Within PET-OMat-S (machine-learned potential), SnMn2 in I4/mmm, #139 is found to have a min. optical phonon freq. at Γ (imag. as negative) of 154.7 cm^-1.
Within DFT-r2SCAN, Sn2BaTl2Te4 in C2/m, #12 (-1.5% [010] uniaxial strain) is found to have a min. optical phonon freq. at Γ (imag. as negative) of 20.01 cm^-1.
Within SevenNet-l3i5 (machine-learned potential), AlGaNP in P3m1, #156 (-0.75% [11-20] uniaxial strain) is found to have a min. optical phonon freq. at Γ (imag. as negative) of 62.81 cm^-1.
Within DFT-PBEsol, MgTi2Cu3 in P4/mmm is found to have a min. optical phonon freq. at Γ (imag. as negative) of 100.7 cm^-1.
Al2GaIn2N5 in I-4m2, #119 was studied in DFT-r2SCAN, where its min. optical phonon freq. at Γ (imag. as negative) equals 91.37 cm^-1, its lattice thermal conductivity at 300 K, averaged over x, y and z equals 74.68 W/(m·K), its lattice thermal conductivity κ⊥ (normal to c) at 300 K equals 93.08 W/(m·K) and its lattice thermal conductivity (κxx + κyy + κzz)/3 at 300 K with one isotope per element equals 77.19 W/(m·K).
Within MACE-MPA-0 (machine-learned potential), Hf2MoAu in Fm-3m is found to have a min. optical phonon freq. at Γ (imag. as negative) of 113.8 cm^-1.
MnRu3Ga2 in P-3m1 (on the lattice of MnNi3Ga2) was studied in DFT-r2SCAN, where its min. optical phonon freq. at Γ (imag. as negative) equals 181.3 cm^-1.
Ti2MoVN4 in P3m1 was studied in DFT-r2SCAN, where its min. optical phonon freq. at Γ (imag. as negative) equals 152.7 cm^-1.
Bi2O2Se (bismuth oxyselenide) in I4/mmm, #139 was studied in DFT (LDA), where its min. optical phonon freq. at Γ (imag. as negative) equals 61.19 cm^-1.
Sn2Cu2Sr in C2/m, #12 (-1% [001] uniaxial strain) was studied in DFT-r2SCAN, where its min. optical phonon freq. at Γ (imag. as negative) equals 86.80 cm^-1.
Within DFT-PBEsol, TaNb2MoC4 in Pmm2, #25 is found to have a min. optical phonon freq. at Γ (imag. as negative) of 96.58 cm^-1.
Within PET-OMat-S+D3(BJ) (machine-learned potential), BaNa4Sb2 in R-3m, #166 is found to have a min. optical phonon freq. at Γ (imag. as negative) of 56.84 cm^-1.
Within BEEF-vdW, RuPt3 in Cmmm is found to have a min. optical phonon freq. at Γ (imag. as negative) of 75.85 cm^-1.
Within PET-MAD-S 1.6 (machine-learned potential), AlGa2InSb4 in P-42m, #111 is found to have a min. optical phonon freq. at Γ (imag. as negative) of 45.91 cm^-1, a lattice thermal conductivity at 300 K, averaged over x, y and z of 17.51 W/(m·K), a lattice thermal conductivity κ⊥ (normal to c) at 300 K of 17.57 W/(m·K), a κph ∥ c at 300 K of 17.38 W/(m·K) and a lattice thermal conductivity (κxx + κyy + κzz)/3 at 300 K with one isotope per element of 17.68 W/(m·K).
Cd3Zn2SSe4 in Imm2, #44 (+1.5% equibiaxial strain in (001)) was studied in DFT-HSE06, where its min. optical phonon freq. at Γ (imag. as negative) equals 41.71 cm^-1.
KGaS2 (potassium gallium disulfide) in I4/mcm, #140 was studied in DFT-PBEsol, where its min. optical phonon freq. at Γ (imag. as negative) equals 90.89 cm^-1, its one-third of the trace of the high-frequency dielectric tensor equals 4.872, its directionally averaged long-wavelength refractive index equals 2.207 and its linear birefringence (e-ray index minus o-ray index) equals 0.294.
Within DFT-r2SCAN, HfNb5 in C2/m, #12 (-0.5% [100] uniaxial strain) is found to have a min. optical phonon freq. at Γ (imag. as negative) of 89.18 cm^-1.
Within HSE06+D3, TeSe2 in C2 is found to have a min. optical phonon freq. at Γ (imag. as negative) of 95.00 cm^-1.
Na3TeF in Pm-3m, #221 (+2.4% [111] uniaxial strain) was studied in DFT-PBEsol, where its min. optical phonon freq. at Γ (imag. as negative) equals 95.97 cm^-1, its one-third of the trace of the high-frequency dielectric tensor equals 4.166, its directionally averaged long-wavelength refractive index equals 2.041 and its linear birefringence (e-ray index minus o-ray index) equals 0.020.
Within EAM (force field), NiFe2 in Fd-3m, #227 is found to have a min. optical phonon freq. at Γ (imag. as negative) of -62.96 cm^-1.
CIN in R3m, #160 (at 3 GPa) was studied in vdW-DF2, where its min. optical phonon freq. at Γ (imag. as negative) equals 159.2 cm^-1.
SnCu4SiS6 in Cm, #8 (under biaxial strain of -3.6% in the (001) plane, other dimensions fixed) was studied in DFT-HSE06, where its min. optical phonon freq. at Γ (imag. as negative) equals 60.60 cm^-1.
Within DFT-PBEsol, InCu2Ba2 in Immm, #71 is found to have a min. optical phonon freq. at Γ (imag. as negative) of 68.87 cm^-1.
Within DFT-r2SCAN, CdSnGeZnO4 in Pm, #6 (shear strain of +4.5% between the [010] and [001] directions) is found to have a min. optical phonon freq. at Γ (imag. as negative) of 54.18 cm^-1, a one-third of the trace of the high-frequency dielectric tensor of 7.582 and a directionally averaged long-wavelength refractive index of 2.754.
AuInSb2 in P-4m2, #115 was studied in DFT-PBEsol, where its min. optical phonon freq. at Γ (imag. as negative) equals 17.05 cm^-1.
Ag2PtNiO4 in P2/m, #10 (-1.5% [010] uniaxial strain) was studied in PET-OMat-S (machine-learned potential), where its min. optical phonon freq. at Γ (imag. as negative) equals 26.98 cm^-1.
MgCs2I2Cl2 in I4/mmm, #139 (-1.5% [100] uniaxial strain) was studied in DFT-r2SCAN, where its min. optical phonon freq. at Γ (imag. as negative) equals 14.70 cm^-1, its one-third of the trace of the high-frequency dielectric tensor equals 2.995 and its directionally averaged long-wavelength refractive index equals 1.731.
InSc8 in I4/mmm, #139 was studied in DFT-PBEsol, where its min. optical phonon freq. at Γ (imag. as negative) equals 108.4 cm^-1.
Within SevenNet-l3i5+D3(BJ) (machine-learned potential), chloromagnesite (magnesium dichloride) (shear strain of +5.4% between the [1-100] and [11-20] directions) is found to have a min. optical phonon freq. at Γ (imag. as negative) of 148.8 cm^-1.
Within DFT-HSE06, AgKO in P4/nmm, #129 is found to have a min. optical phonon freq. at Γ (imag. as negative) of -107.9 cm^-1.
Pt3Hf5 in P-4m2, #115 (+3% strain along the [001] axis, no transverse cell relaxation) was studied in PET-MAD-S 1.6 (machine-learned potential), where its min. optical phonon freq. at Γ (imag. as negative) equals 48.94 cm^-1.
SnSrK2S4 in I-42m, #121 (under biaxial strain of -4.5% in the (001) plane, other dimensions fixed) was studied in DFT-PBEsol, where its min. optical phonon freq. at Γ (imag. as negative) equals 79.87 cm^-1, its one-third of the trace of the high-frequency dielectric tensor equals 5.203, its directionally averaged long-wavelength refractive index equals 2.281 and its linear birefringence (e-ray index minus o-ray index) equals 0.070.